DFT results

According to PBEsol on rescaled r²SCAN geometries, a free-standing 0.94 nm diameter [111] nanowire of W (Im-3m) (12 atoms per repeat, 300 K, current along the wire) (remark: not checked against measurements) has a ballistic-limit conductance (chemical potential shift Δμ = -0.2 eV) of 9.23 G₀, a ballistic-limit conductance (chemical potential shift Δμ = -0.1 eV) of 12.2 G₀, a ballistic-limit conductance (chemical potential shift Δμ = +0.1 eV) of 11.2 G₀ and a ballistic-limit conductance (chemical potential shift Δμ = +0.2 eV) of 13.1 G₀. At the DFT-r2SCAN level, a freestanding 1.04-nm-diameter nanowire oriented along the [111] direction of RhSi (No. 198) (longitudinal transport at 300 K, one 54-atom Rh<sub>27</sub>Si<sub>27</sub> unit per period) (remark: not checked against measurements; partly reconstructed from the ideal cut) shows a ballistic-limit conductance (chemical potential shift Δμ = -0.2 eV) of 1.30 G₀, a ballistic-limit conductance (chemical potential shift Δμ = -0.1 eV) of 0.989 G₀, a ballistic-limit conductance (chemical potential shift Δμ = +0.1 eV) of 1.26 G₀ and a ballistic-limit conductance (chemical potential shift Δμ = +0.2 eV) of 1.46 G₀. At the RPBE on rescaled r²SCAN geometries level, a freestanding 0.46-nm-diameter nanowire oriented along the [100] direction of Ag (No. 225) (4 atoms/cell, 300 K, I ∥ wire axis) (remark: not checked against measurements) shows a ballistic-limit conductance (chemical potential shift Δμ = -0.2 eV) of 2.95 G₀, a ballistic-limit conductance (chemical potential shift Δμ = -0.1 eV) of 2.99 G₀, a ballistic-limit conductance (chemical potential shift Δμ = +0.1 eV) of 3.00 G₀ and a ballistic-limit conductance (chemical potential shift Δμ = +0.2 eV) of 3.01 G₀. At the PBEsol on rescaled r²SCAN geometries level, a free-standing 0.57 nm diameter [100] nanowire of RuSi (Pm-3m) (6 atoms per repeat, as Ru3Si3, 300 K, current along the wire) (remark: not checked against measurements) shows a ballistic conductance of 2.45 G₀, an area-specific ballistic conductance G<sub>bal</sub>/A of 0.746 ×10¹⁵ S/m², a ratio of ballistic conductance per cross-sectional area to that of the bulk of 1.64 and a σ/σ<sub>bulk</sub> (same constant τ) of 0.683. According to PBEsol + non-self-consistent spin-orbit coupling on rescaled r²SCAN geometries, a freestanding 0.61-nm-diameter nanowire oriented along the [110] direction of NbAs (No. 109) (longitudinal transport at 300 K, one 8-atom Nb<sub>4</sub>As<sub>4</sub> unit per period) (remark: not checked against measurements; partly reconstructed from the ideal cut) has a ballistic conductance of 3.00 G₀, an area-specific ballistic conductance G<sub>bal</sub>/A of 0.818 ×10¹⁵ S/m², a ratio of ballistic conductance per cross-sectional area to that of the bulk of 15.6 and a σ/σ<sub>bulk</sub> (same constant τ) of 32.0. According to DFT-r2SCAN, a free-standing 0.55 nm diameter [001] nanowire of TiSi (Pnma) (8 atoms per repeat, as Ti4Si4, 300 K, current along the wire) (remark: not checked against measurements; magnetic here, unlike the bulk, perhaps spuriously; very sensitive to the Fermi level) has a ballistic conductance of 1.48 G₀, an area-specific ballistic conductance G<sub>bal</sub>/A of 0.484 ×10¹⁵ S/m², a ratio of ballistic conductance per cross-sectional area to that of the bulk of 2.09, a σ/σ<sub>bulk</sub> (same constant τ) of 1.54 and a majority-spin fraction of the ballistic conductance of 100 %. According to PBEsol on rescaled r²SCAN geometries, a free-standing 0.45 nm diameter [110] nanowire of Ir (Fm-3m) (3 atoms per repeat, 300 K, current along the wire) (remark: not checked against measurements; the relaxation wasn't fully converged; functionals differ widely on its moments) has a ballistic-limit conductance (chemical potential shift Δμ = -0.2 eV) of 3.45 G₀, a ballistic-limit conductance (chemical potential shift Δμ = -0.1 eV) of 2.86 G₀, a ballistic-limit conductance (chemical potential shift Δμ = +0.1 eV) of 5.64 G₀ and a ballistic-limit conductance (chemical potential shift Δμ = +0.2 eV) of 5.33 G₀. At the DFT-PBEsol level, a freestanding 0.48-nm-diameter nanowire oriented along the [100] direction of Co (No. 225) (6 atoms/cell, 300 K, I ∥ wire axis) (remark: not checked against measurements) shows a ballistic conductance of 3.23 G₀, an area-specific ballistic conductance G<sub>bal</sub>/A of 1.39 ×10¹⁵ S/m², a ratio of ballistic conductance per cross-sectional area to that of the bulk of 0.798, a σ/σ<sub>bulk</sub> (same constant τ) of 1.13 and a majority-spin fraction of the ballistic conductance of 47 %. According to DFT-r2SCAN, a freestanding 1.97-nm-diameter nanowire oriented along the [111] direction of Nb (No. 229) (48 atoms/cell, 300 K, I ∥ wire axis) (remark: not checked against measurements; the k-mesh may miscount a channel) has a ballistic-limit conductance (chemical potential shift Δμ = -0.2 eV) of 32.1 G₀, a ballistic-limit conductance (chemical potential shift Δμ = -0.1 eV) of 33.5 G₀, a ballistic-limit conductance (chemical potential shift Δμ = +0.1 eV) of 34.4 G₀ and a ballistic-limit conductance (chemical potential shift Δμ = +0.2 eV) of 32.7 G₀. At the DFT-r2SCAN level, a freestanding 0.48-nm-diameter nanowire oriented along the [2-1-10] direction of TaSi<sub>2</sub> (No. 180) (longitudinal transport at 300 K, one 6-atom Ta<sub>2</sub>Si<sub>4</sub> unit per period) (remark: not checked against measurements; partly reconstructed from the ideal cut; gapped, so only thermal carriers conduct and the value is very unsure) shows a ballistic conductance of 0.104 G₀, an area-specific ballistic conductance G<sub>bal</sub>/A of 0.0445 ×10¹⁵ S/m², a ratio of ballistic conductance per cross-sectional area to that of the bulk of 0.119 and a σ/σ<sub>bulk</sub> (same constant τ) of 0.104. According to RPBE on rescaled r²SCAN geometries, a free-standing 0.47 nm diameter [111] nanowire of Mo (Im-3m) (3 atoms per repeat, 300 K, current along the wire) (remark: not checked against measurements; the relaxation wasn't fully converged; functionals differ widely on its moments; another spin state competes) has a ballistic conductance of 6.94 G₀, an area-specific ballistic conductance G<sub>bal</sub>/A of 3.08 ×10¹⁵ S/m², a ratio of ballistic conductance per cross-sectional area to that of the bulk of 2.52 and a σ/σ<sub>bulk</sub> (same constant τ) of 1.57. At the DFT-r2SCAN level, a freestanding 0.95-nm-diameter nanowire oriented along the [110] direction of WSi<sub>2</sub> (No. 139) (longitudinal transport at 300 K, one 24-atom W<sub>8</sub>Si<sub>16</sub> unit per period) (remark: not checked against measurements; partly reconstructed from the ideal cut) shows a ballistic conductance of 2.69 G₀, an area-specific ballistic conductance G<sub>bal</sub>/A of 0.294 ×10¹⁵ S/m², a ratio of ballistic conductance per cross-sectional area to that of the bulk of 2.24 and a σ/σ<sub>bulk</sub> (same constant τ) of 1.06. According to RPBE on rescaled r²SCAN geometries, a freestanding 0.44-nm-diameter nanowire oriented along the [110] direction of Ta (No. 229) (4 atoms/cell, 300 K, I ∥ wire axis) (remark: not checked against measurements; run without spin, though it may be magnetic) has a ballistic-limit conductance (chemical potential shift Δμ = -0.2 eV) of 3.91 G₀, a ballistic-limit conductance (chemical potential shift Δμ = -0.1 eV) of 3.99 G₀, a ballistic-limit conductance (chemical potential shift Δμ = +0.1 eV) of 3.79 G₀ and a ballistic-limit conductance (chemical potential shift Δμ = +0.2 eV) of 3.93 G₀. According to PBEsol on rescaled r²SCAN geometries, a free-standing 0.77 nm diameter [001] nanowire of MoSi2 (I4/mmm) (27 atoms per repeat, as Mo9Si18, 300 K, current along the wire) (remark: not checked against measurements) has a ballistic conductance of 6.06 G₀, an area-specific ballistic conductance G<sub>bal</sub>/A of 1.02 ×10¹⁵ S/m², a ratio of ballistic conductance per cross-sectional area to that of the bulk of 7.27 and a σ/σ<sub>bulk</sub> (same constant τ) of 5.38.